DFT results

At the PBEsol level, Ga6PAs5 in C2 shows a bulk modulus of 72 GPa.
According to PET-OMat-S (machine-learned potential), Ga2NiLu in Cmcm has a bulk modulus of 96 GPa.